First-principles data

## LaRhNiGa2 [I-4m2, #119], on the lattice of SrRhNiGa2
HSE06 results
calculated energy band gap: 0.0 eV

## CsK2TlCl4 [P2/m, #10], +1.6% biaxial strain in the (001) plane
r²SCAN results
a-axis length: 8.051 angstrom
lattice constant b: 4.646 angstrom
unit-cell edge length c: 7.923 angstrom
D_calc: 3.317 g/cm3
avg. NN distance r_NN: 3.202 angstrom
min. Tl–1NN distance: 3.295 angstrom

## HfSn2O6 [P-31m, #162], -1.2% uniaxial strain along [0001]
PBEsol results
lowest optical phonon frequency at Γ (imaginary shown as negative): 96.81 cm^-1
mean clamped-ion dielectric constant: 4.681
polarization-averaged long-wavelength refractive index: 2.164
optical birefringence (extraordinary minus ordinary): -0.081

## Ag2CdGeS2Se2 [Fmm2, #42]
HSE06 results
calculated energy band gap: 1.1 eV

## BaSrTiSeS3 [P2_1, #4]
MACE-MPA-0 (machine-learned potential) results
average volume per atom: 29 Å^3/atom

## SrCuIn [C2/m, #12]
PBEsol results
bulk resistivity at room temperature: 36 μΩ·cm

## Hg6ZnS2Se5 [R3m], +2.25% shear strain between [0001] and [1-100]
Stillinger-Weber (force field) results
strain energy: 0.755 meV atom⁻¹
stress in shear: 0.404 GPa

## MgHg3ZnTe5 [R3m], +1.2% uniaxial strain along [11-20]
r²SCAN results
remark: doubtful: the gap is so narrow that the bands may be crossed or inverted
calculated energy band gap: 0.1 eV

## La2S3 [P-3m1]
r2SCAN+D3(BJ) results
lowest optical phonon frequency at Γ (imaginary shown as negative): 79.81 cm^-1
mean clamped-ion dielectric constant: 6.293
polarization-averaged long-wavelength refractive index: 2.509
optical birefringence (extraordinary minus ordinary): -0.036
lab value: La2S3 (phase not stated): refractive index = 2.85 (at 589 nm, only one index listed); La2S3 (γ, Th3P4-defect structure, I-43d): electronic permittivity = 7

## CsIF6 [R-3, #148], -2% biaxial strain in the (10-10) plane
vdW-DF3-opt2 results
strain energy: 2.363 meV atom⁻¹
half-trace of the in-plane stress tensor (compression negative): -0.888 GPa

## ordered InP0.8Sb0.2 [I-4m2, #119], -3% biaxial strain in the (001) plane, other dimensions held
GFN1-xTB (tight binding) results
remark: without LO-TO splitting
top zone-centre optical mode: 384 cm^-1

## ordered Mg0.2Cd0.8S0.4Se0.6 [Imm2, #44]
PBEsol results
average volume per atom: 26 Å^3/atom

## Rb2LiIrI4Br2 [C2/m]
vdW-DF2 results
electron effective mass m*: 0.98 m0

## WMo2O8 [P-3m1], +3% biaxial strain in the (0001) plane, other dimensions held
BEEF-vdW results
calculated energy band gap: 0.0 eV

## ordered IrGa0.2Al0.8 [P4/mmm, #123]
LDA results
DOS near E_F (about ±0.2 eV): 0.361 states/eV per atom

## Ta5Si [P2/m, #10]
PBEsol results
calculated energy band gap: 0.0 eV

## Rb2Ba2BiSb [P-4m2]
r²SCAN results
electron effective mass m*: 0.23 m0

## kesterite Cu2ZnSnSe4, +1.5% shear strain between [110] and [001]
PET-OMAD-S+D3(BJ) (machine-learned potential) results
strain energy: 0.534 meV atom⁻¹
stress in shear: 0.518 GPa

## Ta4C2PS [P-6m2, #187]
PBEsol results
remark: without LO-TO splitting
top zone-centre optical mode: 667 cm^-1

## ordered Na0.5Li1.5BF5 [C2/m, #12]
r2SCAN+D3(BJ) results
remark: doubtful: it includes the strain energy of another functional's geometry
ΔH_f: -3.1 eV/atom

## tetragonal SrRuO3 [I4/mcm, #140], -0.5% biaxial strain in the (110) plane
LDA results
net magnetization: 0.3 μB/atom
lab value: unstrained SrRuO3 (orthorhombic): saturation moment per atom = 0.28 μB (low temperature)

## CaAl2Se4 [I422, #97]
PBEsol results
ΔH_f: -1.2 eV/atom

## Cd7S6Se [R3m, #160]
PET-OMAD-S+D3(BJ) (machine-learned potential) results
lowest optical phonon frequency at Γ (imaginary shown as negative): 19.30 cm^-1
average lattice thermal conductivity at room temperature: 5.966 W m-1 K-1
lattice thermal conductivity perpendicular to the c axis at room temperature: 6.154 W m-1 K-1
lattice thermal conductivity κ_L along c at room temperature: 5.589 W m-1 K-1
directionally averaged lattice thermal conductivity at room temperature without isotope scattering: 6.162 W m-1 K-1

## GaSeI [P21/m]
rVV10 results
polycrystalline shear modulus in the Voigt-Reuss-Hill approximation: 9.28 GPa
aggregate Young's modulus Y (VRH): 23.74 GPa
Poisson's ratio (Voigt–Reuss–Hill average): 0.279

## La2O2Se [I4/mmm, #139], +1% biaxial strain in the (001) plane
MS1 results
strain energy: 2.084 meV atom⁻¹
half-trace of the in-plane stress tensor (compression negative): 1.744 GPa

## Ba3MoO6 [C2/m, #12], +2% biaxial strain in the (010) plane
r²SCAN results
a-axis length: 10.71 angstrom
lattice constant b: 5.975 angstrom
unit-cell edge length c: 6.442 angstrom
D_calc: 5.825 g/cm3
avg. NN distance r_NN: 2.145 angstrom
min. Ba–1NN distance: 2.590 angstrom

## Li2BeSiTe4 [I-4], at 4 GPa
PBEsol results
calculated lowest direct bandgap: 1.462 eV

## Zr2As [I4/mmm], -1% uniaxial strain along [001]
PBEsol results
remark: without LO-TO splitting
top zone-centre optical mode: 278 cm^-1

## ordered RbCd0.5Zn0.5F3 [Fm-3m, #225]
BEEF-vdW results
calculated lowest direct bandgap: 3.547 eV

## BaCaPdGa [R3m, #160]
PET-OMAD-S (machine-learned potential) results
remark: without LO-TO splitting
top zone-centre optical mode: 191 cm^-1

## TaVSi2As2 [P4mm, #99]
PBEsol results
ρλ figure of merit for basal-plane transport: 44.96 10⁻¹⁶ Ω m²
product of resistivity and electron mean free path along the c direction: 38.15 10⁻¹⁶ Ω m²
Poisson's ratio (Voigt–Reuss–Hill average): 0.226
longitudinal sound speed in the polycrystalline material: 6.228 km/s
isotropic aggregate V_S: 3.704 km/s
Debye temperature from elastic constants: 496.1 K

## LaTi2Si4 [I4/mmm, #139], on the lattice of LaTi2Ga4
r²SCAN results
avg. NN distance r_NN: 2.692 angstrom
mean bond length between the Si site and its 11 nearest neighbours: 2.932 angstrom